IrAgCuAl9 in P4mm, neutral vacancy on the Al sublattice (VAl) (next to 8 Al and 4 Ir), 24-atom host supercell; GGA-PBEsol; mean outward shift of the defect site's first shell of neighbours -0.094 Å; largest shift of a host atom 0.155 Å
Ga2Al3P4As in Cm, neutral vacancy on the Ga sublattice (VGa) (site 1 of 2), 30-atom host supercell; GGA-PBEsol; mean outward shift of the defect site's first shell of neighbours -0.120 Å; largest shift of a host atom 0.130 Å
LiSr2CoN2 in P42/mnm, neutral Co vacancy, 24-atom cell; GGA-PBE; mean outward shift of the defect site's first shell of neighbours 0.164 Å; largest shift of a host atom 0.164 Å
Ba3SrTa2O9 in P-3m1, neutral vacancy on the Ta sublattice (VTa), 30-atom host supercell; LDA; mean outward shift of the defect site's first shell of neighbours -0.022 Å; largest shift of a host atom 0.485 Å
D022 TiAl3, neutral vacancy on the Al sublattice (VAl) (site 2 of 2), 36-atom host supercell; r²SCAN; mean outward shift of the defect site's first shell of neighbours -0.021 Å; largest shift of a host atom 0.035 Å
AlN, neutral vacancy on the Al sublattice (VAl), biaxially strained by -0.5% in the (0001) plane, cell of 36 atoms; GGA-PBEsol; mean outward shift of the defect site's first shell of neighbours 0.181 Å; largest shift of a host atom 0.217 Å
Cu2FeSSe2 in P3m1, neutral vacancy on the Se sublattice (VSe) (site 2 of 4), 36-atom host supercell; GGA-PBEsol; mean outward shift of the defect site's first shell of neighbours -0.671 Å; largest shift of a host atom 1.044 Å
cubic Mo4GaSe8, neutral Mo on the Se site (MoSe) (4-fold site), 26-atom host supercell; GGA-PBEsol; mean outward shift of the defect site's first shell of neighbours -0.101 Å; largest shift of a host atom 0.355 Å
B2 RuAl in Pm-3m, neutral Ru on the Al site (RuAl), 32-atom host supercell; r²SCAN; mean outward shift of the defect site's first shell of neighbours -0.004 Å; largest shift of a host atom 0.019 Å
CaCl2 in Fm-3m, neutral vacancy on the Cl sublattice (VCl), 24-atom host supercell; r²SCAN; mean outward shift of the defect site's first shell of neighbours -0.015 Å; largest shift of a host atom 0.075 Å
Ti2HfCN2 in P3m1, neutral vacancy on the Hf sublattice (VHf), 24-atom host supercell; GGA-PBEsol; mean outward shift of the defect site's first shell of neighbours 0.066 Å; largest shift of a host atom 0.101 Å
Y2Sc3AlN6 in C2/m, neutral vacancy on the N sublattice (VN) (site 1 of 2), 36-atom host supercell; GGA-PBE; mean outward shift of the defect site's first shell of neighbours 0.087 Å; largest shift of a host atom 0.197 Å
SnMgSTe in R3m, neutral Te vacancy, 28-atom cell; r2SCAN+rVV10; mean outward shift of the defect site's first shell of neighbours -0.076 Å; largest shift of a host atom 0.391 Å
TiSnS2Te2 in P3m1, neutral Te vacancy (next to 3 Sn), 24-atom cell; r2SCAN+D3(BJ); mean outward shift of the defect site's first shell of neighbours -0.065 Å; largest shift of a host atom 0.173 Å
RuCuAl4 in I422, neutral Al vacancy, 24-atom cell; GGA-PBEsol; mean outward shift of the defect site's first shell of neighbours -0.024 Å; largest shift of a host atom 0.196 Å
ordered Ga0.5Al0.5N in P3m1, neutral vacancy on the Ga sublattice (VGa) (site 3 of 3), 48-atom host supercell; GGA-PBE; mean outward shift of the defect site's first shell of neighbours 0.195 Å; largest shift of a host atom 0.278 Å
W3MoSSe7 in P3m1, neutral S on the Se site (SSe) (site 7 of 7), 36-atom host supercell; PBE+D3(BJ); mean outward shift of the defect site's first shell of neighbours -0.036 Å; largest shift of a host atom 0.036 Å
Cs2Rb2Cl3Br in Pmm2, neutral vacancy on the Cs sublattice (VCs) (site 2 of 2), 32-atom simulation cell, +0.8% equibiaxial strain parallel to (100), a {110} plane of the underlying tetragonal lattice; GGA-PBE; mean outward shift of the defect site's first shell of neighbours -0.047 Å; largest shift of a host atom 0.443 Å
Cu2InAlO4 in P-3m1, neutral In on the Al site (InAl), 32-atom host supercell; GGA-PBE; mean outward shift of the defect site's first shell of neighbours 0.162 Å; largest shift of a host atom 0.168 Å
Y2ScAlO6 in P-6m2, neutral vacancy on the O sublattice (VO) (next to 3 Sc), 30-atom host supercell; GGA-PBEsol; mean outward shift of the defect site's first shell of neighbours 0.016 Å; largest shift of a host atom 0.032 Å
In2GaP3 in P3m1, neutral Ga on the In site (GaIn) (site 1 of 4), 36-atom host supercell; r²SCAN; mean outward shift of the defect site's first shell of neighbours -0.141 Å; largest shift of a host atom 0.172 Å
MgZn3O4 in P-43m, neutral Zn vacancy, 32-atom cell; GGA-PBE; mean outward shift of the defect site's first shell of neighbours 0.224 Å; largest shift of a host atom 0.226 Å
calcite-type InBO3, neutral vacancy on the In sublattice (VIn), 40-atom host supercell; r²SCAN; mean outward shift of the defect site's first shell of neighbours 0.113 Å; largest shift of a host atom 0.125 Å
InGa3P4 in R3m, neutral Ga-on-P antisite (site 3 of 4), 32-atom cell; GGA-PBEsol; mean outward shift of the defect site's first shell of neighbours 0.074 Å; largest shift of a host atom 0.084 Å